Computed values

Q: What does r2SCAN give for a (210)-oriented RuScB2 surface [Pnma, No. 62]?
A: The surface energy σ is 2.45 J m-2.

Task: estimate the r2SCAN result for Sc2Hf2N3 [C2/m].
Answer: modulus of rigidity (G) 131 GPa and Young's modulus 320 GPa

Task: estimate the r2SCAN result for SnGeTe3 [P21/c, No. 14].
Answer: modulus of rigidity (G) 11 GPa and Young's modulus 26 GPa

Task: estimate the r2SCAN+rVV10 result for LuI3 [P63/mmc, No. 194].
Answer: mean atomic volume 46.8 Å^3/atom

Task: estimate the r2SCAN result for V3Sb4 [C2/m, No. 12].
Answer: net magnetic moment μ 0.00 Bohr magnetons per atom

Q: What does r2SCANh give for In5Lu6BO18 [Cm, No. 8]?
A: The net magnetic moment μ is 0.00 Bohr magnetons per atom.

Task: estimate the r2SCAN+rVV10 result for Al2CuIr [Cmme, No. 67].
Answer: modulus of rigidity (G) 109 GPa and Young's modulus 275 GPa

Task: estimate the HSE06 result for CaRb4Br6 [R-3c, No. 167].
Answer: calculated E_g^dir 5.45 eV